DFT results

formula; symmetry; system; functional; distance from the B atom to its nearest neighbour, Al (charge -1) [Å]; displacement of the B atom from the lattice site (charge -1) [Å]; distance from the B atom to its nearest neighbour, Al (charge -2) [Å]; displacement of the B atom from the lattice site (charge -2) [Å]; distance from the B atom to its nearest neighbour, Al (charge -3) [Å]; displacement of the B atom from the lattice site (charge -3) [Å]
rhombohedral LaAlO3; R-3c; B on O's site; r²SCAN; 2.03; 0.04; 2.01; 0.06; 1.99; 0.01